Within PBE, CsCl-type IrAl (remark: doubtful) is found to have a density of states within about 0.2 eV of the Fermi level of 0.254 states/eV per atom.
Within PBE, Ge [#194] is found to have a density of states within about 0.2 eV of the Fermi level of 0.462 states/eV per atom.
RuIr2Ni3Si3 [Amm2] was studied in PBE, where its density of states within about 0.2 eV of the Fermi level equals 0.508 states/eV per atom.
Within PBEsol, B2 CoSi is found to have a density of states within about 0.2 eV of the Fermi level of 0.893 states/eV per atom, a spin polarisation near the Fermi level of -53.38 % and a largest spin moment on one atom of 0.473 μB.
Pt$_{2}$Si [#194] (with the lattice vectors of Ni$_{2}$Si) was studied in rSCAN, where its density of states within about 0.2 eV of the Fermi level equals 0.322 states/eV per atom.
Within LDA, ZrMoS4 [P-6m2] (-2.4% biaxial strain in the (0001) plane) (remark: doubtful) is found to have a density of states within about 0.2 eV of the Fermi level of 0.167 states/eV per atom.
Within PBEsol, NiGaSn [#107] is found to have a density of states within about 0.2 eV of the Fermi level of 0.588 states/eV per atom and a mean Fermi velocity of 6.841 10⁵ m/s.
Within LDA, Pt4Zn3Ge3 [P2/m] is found to have a density of states within about 0.2 eV of the Fermi level of 0.278 states/eV per atom.
Within PBE, Hf3Zr2N5 [C2/m] is found to have a density of states within about 0.2 eV of the Fermi level of 0.331 states/eV per atom.
ZnTiIr$_{2}$ [#225] (-1.6% isotropic strain within the (111) plane) was studied in PW91 (remark: doubtful), where its density of states within about 0.2 eV of the Fermi level equals 0.100 states/eV per atom.
Within r²SCAN, HfVW$_{2}$Si$_{4}$ [#25] is found to have a density of states within about 0.2 eV of the Fermi level of 0.509 states/eV per atom.
Within AM05, Ni$_{3}$Ag$_{3}$Sn$_{2}$ [#38] (-2% isotropic strain within the (001) plane) is found to have a density of states within about 0.2 eV of the Fermi level of 0.588 states/eV per atom.